Calculated properties

| Crystal | Theory | Remark | Result |
|---|---|---|---|
| amorphous-SiO2/mostly crystalline HfO2 interface with an oxide layer of Ba and Eu in a 75:25 ratio | r2SCAN with HSE06's opening | a learned potential made the glass; 4f levels left out | theoretical slab band gap 4.658 eV |
| cubic cadmium telluride (110) with a hexagonal carbon(0001) overlayer | r2SCAN+rVV10 | this method failed a lab check: work of separation | interfacial work of separation 0.20 J m-2 |
| ScZn on InGaP2(001) | r2SCAN | - | specific interfacial energy -0.74 J m-2 |
| largely disordered PbPt on top of amorphous hafnium oxide, with 2 O/nm² at the interface | r2SCAN with HSE06 band edges | a learned potential made the glass; doubtful | E_F − E_v at the interface 3.02 eV |